tetragonal Ta<sub>5</sub>Pd(110) surface (P4/mmm), 7.0 Å film by PET-OMAD-S (machine-learned potential) → surface energy 2.50 J/m²
tetragonal Ti<sub>4</sub>MoCo<sub>3</sub>(110) surface (P4/mmm), 6.4 Å film by r2SCAN+rVV10 → surface energy 2.47 J/m²
cubic PtBiSe(001) surface (P2<sub>1</sub>3), 12.9 Å film by HISS (remark: doubtful: it includes the strain energy of another functional's geometry) → surface energy 0.38 J/m²
tetragonal YMnGe(101) surface (P4/nmm), 10.3 Å film by r2SCAN (remark: doubtful) → surface energy 1.54 J/m²
monoclinic ordered NaCl<sub>0.8</sub>Br<sub>0.2</sub>(010) surface (C2/m), 8.0 Å film by MACE-MPA-0 (machine-learned potential) → surface energy 0.33 J/m²
cubic NaSrAs(110) surface (F-43m), 12.6 Å film by PBEsol → surface energy 0.56 J/m²
tetragonal CaRhPtGa<sub>2</sub>(100) surface (P4/nmm), 8.5 Å film by r2SCAN → surface energy 1.30 J/m²
monoclinic YPdGe<sub>2</sub>(110) surface (P2<sub>1</sub>/m), 8.6 Å film by MACE-MPA-0 (machine-learned potential) → surface energy 0.79 J/m²